LAK on r2SCAN geometries run on amorphous In-Ga-Zn oxide (In:Ga:Zn = 5:1:3), O atom (bonded to 1 In and 2 Ga; 3.40 Å from the defect) at interstitial H (charge -1; as a hydroxyl; nearest metals Zn at 2.5 Å, Zn at 2.6 Å, Zn at 2.6 Å, In at 2.9 Å and In at 2.9 Å) (remark: such values missed their lab check; a learned potential made the glass; metals trap two of the electrons, and in HSE06 such forms are almost never as stable as charge +1; includes a lasting rearrangement of the glass) finished: ¹⁷O quadrupolar coupling constant C_Q = 4.66 MHz
r2SCAN with semicore states run on amorphous InGaZnO4, O atom (bonded to 2 In and 2 Ga at 2.06 to 2.42 Å), defect-free, quenched sample 1 (remark: such values missed their lab check; a learned potential made the glass) finished: ¹⁷O quadrupolar coupling constant C_Q = 3.49 MHz
LAK on r2SCAN geometries run on amorphous mixed oxide of indium, gallium and zinc in the atomic proportions 1:1:4, O atom (bonded to 4 Zn; 3.49 Å from the defect) at interstitial H (charge +1; as a hydroxyl; nearest metals Zn at 2.5 Å, Zn at 2.5 Å, In at 2.6 Å, Zn at 2.7 Å and In at 2.7 Å) (remark: such values missed their lab check; a learned potential made the glass; includes a lasting rearrangement of the glass) finished: ¹⁷O quadrupolar coupling constant C_Q = 2.44 MHz
DFT (r2SCAN) run on indium zinc oxide (amorphous, 1 In per 1 Zn), O atom (bonded to 2 In and 2 Zn; 3.16 Å from the defect) at interstitial H (charge -1; as a hydroxyl; nearest metals Zn at 2.5 Å, In at 2.6 Å, In at 2.7 Å, Zn at 2.8 Å and In at 2.8 Å) (remark: such values missed their lab check; a learned potential made the glass; it may ionize in a larger cell; metals trap two of the electrons, and in HSE06 such forms are almost never as stable as charge +1; includes a lasting rearrangement of the glass) finished: ¹⁷O quadrupolar coupling constant C_Q = 2.34 MHz, η_Q = 0.81